DFT results

1. tetragonal Yb3Ag2 (P4/mbm, no. 127): r2SCAN minimum Ag–Ag interatomic distance 2.90 Å, Yb–Ag nearest-neighbor distance 3.12 Å
2. orthorhombic BaSrNi2As4 (Amm2, no. 38): r2SCAN ε_2^inter(0.5 eV) 49, ε_2^inter(0.75 eV) 35, ε_2^inter(1 eV) 23, ε_2^inter(1.25 eV) 18, ε_2^inter(1.5 eV) 16, ε_2^inter(2 eV) 13
3. rhombohedral CaCu4Sb2 (R-3m, no. 166): r2SCAN unscreened free-carrier plasma energy ħω_p 3.71 eV, minimum unscreened plasma energy over polarizations 3.44 eV, ħω of the lowest plasmon 13.83 eV, opaque-surface solar absorptance α_sol 54 %, luminous transmittance T_lum for a 10 nm thin film 24 %, width of the hyperbolic frequency range 0.00 eV
4. Na3BiSiO4(CO3) (P21/m): r2SCAN mean net atomic charge of Na from Bader analysis 0.89 e, mean net atomic charge of Bi from Bader analysis 1.99 e, mean net atomic charge of Si from Bader analysis 3.29 e, mean net atomic charge of C from Bader analysis 2.33 e, mean net atomic charge of O from Bader analysis -1.47 e